Simulation summary

r2SCAN run on CaLa3Te4 (calcium lanthanum telluride) (P6_3/mmc, no. 194), neutral lanthanum vacancy (site 2 of 2), vs. pure elements, 64 atoms/cell finished: E_f = 1.58 eV
r2SCAN run on Y2PdGe2 (yttrium palladium germanide) (P4/mbm, no. 127), neutral yttrium vacancy, vs. pure elements, 30 atoms/cell finished: E_f = 3.21 eV
LDA run on alpha-potassium tetrabromozincate, neutral potassium vacancy (site 1 of 2), vs. pure elements, 28 atoms/cell (remark: doubtful: it includes the strain energy of another functional's geometry) finished: E_f = 4.88 eV
TPSS run on ordered K0.5Na0.5MgBi (P4mm, no. 99), neutral potassium vacancy, vs. pure elements, 24 atoms/cell (remark: doubtful: it includes the strain energy of another functional's geometry) finished: E_f = 1.67 eV
r2SCAN run on CuCd2GaS4 (copper cadmium gallium sulfide) (Cm, no. 8), neutral antisite copper on the gallium sublattice, vs. pure elements, 32 atoms/cell finished: E_f = 1.58 eV
r2SCAN run on intermetallic CrNi14Ga (P4/mmm, no. 123), neutral nickel vacancy (site 2 of 5), vs. pure elements, 32 atoms/cell finished: E_f = 1.34 eV
BLYP run on intermetallic CaMgIn (P31m, no. 157), neutral magnesium vacancy, vs. pure elements, 27 atoms/cell (remark: doubtful: it includes the strain energy of another functional's geometry) finished: E_f = 0.95 eV
r2SCAN run on La2Ag3GaAl4 (P-4m2), neutral Al-on-La antisite, 30-atom cell, from the pure elements finished: E_f = 3.75 eV
PET-MAD-S 1.6 (machine-learned potential) run on intermetallic TiPd7 (Fm-3m, no. 225), neutral titanium vacancy, 32-atom supercell, Ti-rich conditions finished: E_f = 3.01 eV
r2SCAN+rVV10 run on intermetallic Fe5Pt6Ni (Cmmm, no. 65), neutral iron vacancy (site 2 of 3), vs. pure elements, 36 atoms/cell (remark: doubtful: it includes the strain energy of another functional's geometry) finished: E_f = 1.59 eV
r2SCAN run on NaHCN2 (Pbcm, no. 57), neutral nitrogen vacancy (3-fold site), vs. pure elements, 40 atoms/cell finished: E_f = 3.02 eV
LDA run on ordered In0.8Ga0.2N (R3m, no. 160), neutral fluorine interstitial defect, vs. pure elements, 30 atoms/cell (remark: doubtful: it includes the strain energy of another functional's geometry) finished: E_f = -1.38 eV
N12 run on intermetallic Sc2HfIr2 (P-3m1, no. 164), neutral antisite hafnium on the iridium sublattice, vs. pure elements, 45 atoms/cell (remark: doubtful: it includes the strain energy of another functional's geometry) finished: E_f = 3.91 eV
r2SCAN run on MnSnIn4S8 (manganese tin indium sulfide) (R3m, no. 160), neutral indium vacancy (6-fold site), vs. pure elements, 28 atoms/cell (remark: not the ground state; doubtful) finished: E_f = 2.09 eV
SCAN+rVV10 run on SrNiCu2 (R3m), neutral Cu vacancy (site 2 of 2), 32-atom cell, from the pure elements (remark: doubtful: it includes the strain energy of another functional's geometry) finished: E_f = 1.03 eV
LDA run on In3Ga4P3As4 (R3m), neutral In-on-Ga antisite (site 4 of 4), 42-atom cell, from the pure elements (remark: doubtful: it includes the strain energy of another functional's geometry) finished: E_f = 0.18 eV